Computed values

Task: estimate the HSE06 hybrid DFT result for the (Ge_{Y}–Ge_{Y}) defect complex in cubic yttrium sesquioxide (charge -1, spin 1/2, on the Y site with 6 O at a mean 2.28 Å and the Y site with 6 O at a mean 2.28 Å, about C1 symmetry, nucleus: O with 1 Ge at 1.84 Å and 3 Y at 2.35 to 2.44 Å, 1.84 Å from the atom with the most spin) (remark: this charge is never the stable one).
Answer: net p-electron spin within the atom's projector augmented-wave sphere 0.066 electrons

Task: estimate the HSE06 hybrid DFT result for the Tc_{Si} defect in α-quartz silicon(IV) oxide (charge +1, spin 1, about C2 symmetry, nucleus: O with 1 Si at 1.67 Å and 1 Tc at 1.80 Å, 1.8 Å from the atom with the most spin, mean of 2 alike).
Answer: net p-electron spin within the atom's projector augmented-wave sphere 0.109 electrons

Q: What does HSE06 hybrid DFT give for the (Ga_{Ge}–Si_{Ge}) defect complex in rutile germanium(IV) oxide (charge +1, spin 1, about Cs symmetry, nucleus: O with 2 Ge at 1.98 to 2.01 Å and 1 Ga at 2.10 Å, with the most spin)?
A: The net p-electron spin within the atom's projector augmented-wave sphere is 0.688 electrons.

Q: What does HSE06 hybrid DFT give for the Ir_{Al} defect in alpha-aluminum(III) oxide (charge -1, spin 1/2, about C1 symmetry, nucleus: O with 3 Al at 1.77 to 1.89 Å and 1 Ir at 2.20 Å, 2.2 Å from the atom with the most spin)?
A: The net p-electron spin within the atom's projector augmented-wave sphere is 0.075 electrons.